DFT results

## Cd2Be4Se3Te3 (space group P3m1)
PBEsol results
bulk modulus B: 57 GPa

## Mg$_6$SnSSe$_6$ (space group R3m)
HSE06 results
theoretical direct band gap: 2.294 eV

## Ba$_2$Ru$_3$O$_8$ (space group C2/m), under biaxial strain of -2.4% in the (001) plane
MACE-MPA-0 (machine-learned potential) results
volume: 15.2 Å³ per atom

## Pt$_2$CoAl$_3$ (space group P4/mmm)
MACE-MPA-0 (machine-learned potential) results
remark: without LO-TO splitting
highest phonon wavenumber at q = 0 (without LO–TO splitting): 319 cm-1